{"formula": "gas-phase complex of H2O with Si(O)(OSiH3)2 prior to their reaction to form Si(OH)2(OSiH3)2", "case": "singlet; second reactant: a molecular model of a silanone, which is an Si=O; surface modeled: silica", "xc": "ωB97X-D3(BJ)", "H-O distance (bond that the reaction breaks) [Å]": 0.98, "H-O Mayer bond order (bond that the reaction breaks)": 0.91, "H-O distance (bond that the reaction forms) [Å]": 2.35, "H-O Mayer bond order (bond that the reaction forms)": 0.03, "Si-O distance (bond that the reaction forms) [Å]": 1.93, "Si-O Mayer bond order (bond that the reaction forms)": 0.60}
{"formula": "product complex of the gas-phase protolysis Al(CH3CH(CH3)O)(CH3)2 + HCOOH → Al(HCOO)(CH3)2 + CH3CH(CH3)OH", "case": "spin-zero state", "xc": "ωB97X-D3(BJ)", "H-O distance (bond that the reaction forms) [Å]": 1.02, "H-O Mayer bond order (bond that the reaction forms)": 0.77}
{"formula": "transition state of the gas-phase reaction CH3C(O)OH + Si(CH3)(OSiH3)3 → CH4 + Si(OSiH3)3(OC(O)(CH3))", "case": "singlet path; second reactant: a molecular model of a methyl; surface modeled: a low-k organosilicate", "xc": "ωB97X-D3(BJ)", "H-O distance (breaking bond) [Å]": 1.31, "H-O Mayer bond order (breaking bond)": 0.39, "Si-C distance (breaking bond) [Å]": 2.09, "Si-C Mayer bond order (breaking bond)": 0.68, "H-C distance (forming bond) [Å]": 1.34, "H-C Mayer bond order (forming bond)": 0.47}
{"formula": "gas-phase reaction Ru(tmm)(CO)2 + HOSiH2OSiH2OH → RuH(OSiH2OSiH2OH)(tmm)(CO)2", "case": "second reactant: a molecular model of a pair of neighbouring silanols; surface modeled: silica; tmm: trimethylenemethane", "xc": "ωB97X-D3(BJ)", "remark": "the new group bends back onto the metal, which a surface may not allow; a species has a lower, rearranged form; a species is a high-lying triplet, not what would really form", "H-O distance (broken bond, in the product) [Å]": 2.61, "H-O Mayer bond order (broken bond, in the product)": 0.00, "Ru-H distance (new bond in the product) [Å]": 1.56, "Ru-H Mayer bond order (new bond in the product)": 0.87, "Ru-O distance (new bond in the product) [Å]": 2.05, "Ru-O Mayer bond order (new bond in the product)": 0.49}
{"formula": "transition state of the gas-phase reaction MoO2Br2 + Si(OOH)(OSiH3)3 → MoO(OOSi(OSiH3)3)(OH)Br2", "case": "singlet path; second reactant: a molecular model of a hydroperoxide; surface modeled: silica", "xc": "ωB97X-D3(BJ)", "remark": "another of the model's groups binds in the highest saddle, which may lie too low", "H-O distance (breaking bond) [Å]": 1.27, "H-O Mayer bond order (breaking bond)": 0.41, "Mo-O distance (forming bond) [Å]": 2.29, "Mo-O Mayer bond order (forming bond)": 0.43, "H-O distance (forming bond) [Å]": 1.17, "H-O Mayer bond order (forming bond)": 0.53}
{"formula": "product complex of the gas-phase reaction Hf(CH3O)(MeCp)2(CH3) + Si(NH2)4 → Hf(NHSi(NH2)3)(MeCp)2(CH3) + CH3OH", "case": "singlet; second reactant: a molecular model of an amino group; surface modeled: silicon nitride", "xc": "ωB97X-D3(BJ)", "H-O distance (bond that the reaction forms) [Å]": 0.98, "H-O Mayer bond order (bond that the reaction forms)": 0.87}
{"formula": "precursor complex for the gas-phase reaction between MoOF4 and Si(OH)2(OSiH3)2 giving Mo(OSi(OH)(OSiH3)2)(OH)F4", "case": "singlet; second reactant: a molecular model of a geminal silanol; surface modeled: silica", "xc": "ωB97X-D3(BJ)", "H-O distance (bond that the reaction breaks) [Å]": 0.97, "H-O Mayer bond order (bond that the reaction breaks)": 0.91, "Mo-O distance (bond that the reaction forms) [Å]": 2.17, "Mo-O Mayer bond order (bond that the reaction forms)": 0.37, "H-O distance (bond that the reaction forms) [Å]": 2.51, "H-O Mayer bond order (bond that the reaction forms)": 0.00}
{"formula": "reactant complex of the gas-phase reaction Ru(chd)(CO)2 + Si(OOH)(OSiH3)3 → RuH(OOSi(OSiH3)3)(chd)(CO)2", "case": "singlet; second reactant: a molecular model of a hydroperoxide; surface modeled: silica; chd: 1,3-cyclohexadiene", "xc": "ωB97X-D3(BJ)", "H-O distance (bond that the reaction breaks) [Å]": 0.97, "H-O Mayer bond order (bond that the reaction breaks)": 0.96, "Ru-H distance (bond that the reaction forms) [Å]": 4.71, "Ru-H Mayer bond order (bond that the reaction forms)": 0.00, "Ru-O distance (bond that the reaction forms) [Å]": 4.43, "Ru-O Mayer bond order (bond that the reaction forms)": 0.00}